Nickel replacing hafnium in monoclinic hafnium oxide (space group P21/c) (total magnetic moment 2 μB for q = +2 and 1 μB for q = +1) was studied in HSE06 hybrid DFT (remark: the same atoms are lower as another defect), where its mass-weighted structural difference ΔQ = (Σ m_i ΔR_i²)^½ between charge states +2 and +1 equals 2.99 amu^½ Å and its ΔR_max between charge states +2 and +1 equals 0.14 Å.